Simulation summary

| Compound | Space group | Case | Functional | Remark | Quadrupole coupling eQVzz/h of ⁷⁵As [MHz] | Net spin on the atom (in its Voronoi cell) [electrons] |
|---|---|---|---|---|---|---|
| zincblende gallium monoarsenide | No. 216 | vacancy-C pair (VAs–CAs), charge +1, spin 1/2, about Cs symmetry, nucleus: As with 4 Ga at 2.44 to 2.47 Å, 2.44 Å from the atom with the most spin | PBEsol on HSE06 geometries | this charge is never the stable one | 29.8 | 0.039 |